With r2SCAN on r2SCAN+rVV10 geometries, we obtain for 2H-WSe2 (P63/mmc) with Cl on 6.25% of the Se sites (2.0×10²¹ cm⁻³) (bulk layered crystal, periodic array of neutral dopants, at the undoped r2SCAN+rVV10 lattice, no spin-orbit coupling) (remark: the same calculation in HSE06 missed its lab check; the sampled k-points may miss some valleys) an optical effective mass for the same electron doping modelled by a uniform neutralising background instead of dopants of 0.633 m_e and an unscreened ħω_p (undoped host, same electron count, jellium background) of 2.10 eV.